First-principles data

When rhombohedral strontium hafnium oxide in R3m, No. 160 (at 10 GPa) is calculated with GW (G₀W₀@PBE), the computed energy band gap is 5.56 eV. Experiment gives SrHfO3 (cubic perovskite, Pm-3m) at ambient pressure a band gap of 6.1 eV.
We ran PBE+rVV10L on Ge3Si5 in P3m1 and found that its computed energy band gap is 0.15 eV.
When orthorhombic intermetallic Au₂CuIn in Pmmm, No. 47 is calculated with revTPSS, the computed energy band gap is 0.00 eV.
When AuAgCd6 in R-3m (on the lattice of AuAgIn6) is calculated with DFT-PBE, the computed energy band gap is 0.00 eV.